DFT results

crystal	symmetry	theory	remark	result
Nb₂NiGa₃	P6₃/mmc, #194	r2SCAN	-	occupation n_4d per Nb atom 4.3; band center ε_4d − E_F of occupied Nb states -2.01 eV; occupation n_3d per Ni atom 8.8; band center ε_3d − E_F of occupied Ni states -2.10 eV; occupation n_4s per Ga atom 0.9; band center ε_4s − E_F of occupied Ga states -7.66 eV
Ca₃Mn₃N₅	P-1, #2	r2SCAN	-	formation energy -0.86 eV/atom
SrAl	Cmcm, #63	r2SCAN	-	volume-normalized absorption cross section of a small nanosphere in water (400–700 nm) 26 μm²/μm³; volume-normalized absorption cross section of a small nanosphere in water (700–1350 nm) 7.8 μm²/μm³
Sn2SiS4	P21/c	r2SCAN+rVV10	-	density-of-states mass of conduction electrons 2.1 mₑ; conduction-band effective DOS at 300 K 7.9e+19 per cm³; spacing of the two lowest CBs 0.00 eV; hole effective mass 1.5 mₑ; m_h* (DOS) 2.3 mₑ; effective valence band density of states (300 K) 8.9e+19 per cm³
C6H4N3NaO3S	P21/c	r2SCAN+rVV10	-	energy above the ground-state hull 307 meV/atom; cohesive energy (E_coh) 4.94 eV/atom; ρ 1.75 g cm⁻³
CaFeNb2N4	Cmcm	r2SCAN	-	average Bader volume per Ca atom 11.0 Å³; average Bader volume per Fe atom 8.9 Å³; average Bader volume per Nb atom 10.8 Å³; average Bader volume per N atom 12.2 Å³
VIrSi	Pnma, #62	r2SCAN	metallic, and in good metals electrons carry most of the heat	K/G 1.67; v_l 5.95 km s⁻¹; transverse speed of sound 3.43 km s⁻¹; mean sound speed 3.81 km s⁻¹; Debye temperature (Θ_D) 470 K; amorphous limit of the lattice thermal conductivity 1.2 W/mK
ScNi₅	P6/mmm, #191	r2SCAN	-	scandium 3d density of states at the Fermi energy per eV per scandium atom 0.27; nickel 3d density of states at the Fermi energy per eV per nickel atom 0.68